Compound  Case  Theory  Energy gap between the two lowest electronic configurations found at 0.35 Å [eV]  Energy gap between the two lowest electronic configurations found at 0.4 Å [eV]  Energy gap between the two lowest electronic configurations found at 0.45 Å [eV]  Energy gap between the two lowest electronic configurations found at 0.5 Å [eV]  Energy gap between the two lowest electronic configurations found at 0.6 Å [eV]  Energy gap between the two lowest electronic configurations found at 0.7 Å [eV]
an isolated pair of neutral Tc and Re atoms  lowest electronic state found  scalar-relativistic r²SCAN  0.77  0.73  0.23  0.34  0.05  0.76